Task: estimate the PET-OMat-S+D3(BJ) (machine-learned potential) result for Sc2O2S (P-3m1) (-4.5% uniaxial strain along [0001]).
Answer: strain energy per atom 15.78 meV atom⁻¹ and uniaxial tensile stress (negative in compression) -8.463 GPa

Q: What does r2SCAN+D3(BJ) give for AcHgO₆I (P312) (+1.5% equibiaxial strain in (0001))?
A: The strain energy per atom is 4.616 meV atom⁻¹ and the mean in-plane normal stress in the tension-positive convention is 3.162 GPa.

Task: estimate the rMS-RPBEl result for zinc blende gallium(III) nitride (F4̄3m) (-1.6% equibiaxial strain in (001)).
Answer: strain energy per atom 3.683 meV atom⁻¹ and mean in-plane normal stress in the tension-positive convention -3.933 GPa

Q: What does rigid-ion Morse (force field) give for α-quartz germanium oxide (P3₁21) (+3% equibiaxial strain in (0001)) (remark: doubtful)?
A: The strain energy per atom is 5.128 meV atom⁻¹ and the mean in-plane normal stress in the tension-positive convention is 2.085 GPa.

Task: estimate the HSE06 result for In5As2Sb3 (Imm2) (-3% biaxial strain in the (001) plane).
Answer: strain energy per atom 13.70 meV atom⁻¹ and mean in-plane normal stress in the tension-positive convention -2.343 GPa

Q: What does GFN1-xTB (tight binding) give for zinc-blende SiGe (F-43m) (-1.2% biaxial strain in the (110) plane)?
A: The strain energy per atom is 3.096 meV atom⁻¹ and the mean in-plane normal stress in the tension-positive convention is -1.823 GPa.

Task: estimate the MEAM (force field) result for L12 TiCo3 (Pm-3m) (+2.4% biaxial strain in the (110) plane).
Answer: strain energy per atom 14.27 meV atom⁻¹ and mean in-plane normal stress in the tension-positive convention 7.909 GPa

Task: estimate the rVV10 result for GeBi₂Te₄ (R3̄m) (uniaxial strain ε = -0.5% along [0001]).
Answer: strain energy per atom 0.088 meV atom⁻¹ and uniaxial tensile stress (negative in compression) -0.175 GPa

Task: estimate the PBEsol result for CaZn₂P₂ (P3̄m1) (+1.5% equibiaxial strain in (0001)).
Answer: strain energy per atom 4.293 meV atom⁻¹ and mean in-plane normal stress in the tension-positive convention 2.550 GPa

Task: estimate the LDA result for BaAg2SiSe4 (I-42m) (+0.5% biaxial strain in the (001) plane).
Answer: strain energy per atom 0.355 meV atom⁻¹ and mean in-plane normal stress in the tension-positive convention 0.479 GPa

Q: What does PET-OMat-S (machine-learned potential) give for Co₂N (dicobalt nitride) (Pnnm) ([010]–[100] shear strain: +3.6%)?
A: The strain energy per atom is 5.957 meV atom⁻¹ and the shear stress component is 5.696 GPa.

Task: estimate the MACE-MPA-0 (machine-learned potential) result for TiAgB (Cmcm) (+1.2% biaxial strain in the (100) plane).
Answer: strain energy per atom 2.496 meV atom⁻¹ and mean in-plane normal stress in the tension-positive convention 2.561 GPa